[r2SCAN+rVV10] NaLaTeS (R-3m, No. 166): principal component of the electric field gradient at the sodium site = 0.172 ×10²¹ V/m², η of the EFG at Na = 0.00, magnitude of the Na quadrupole coupling constant = 0.433 MHz, highest-frequency Na NQR line = 0.217 MHz, principal component of the electric field gradient at the lanthanum site = 1.82 ×10²¹ V/m², η of the EFG at La = 0.00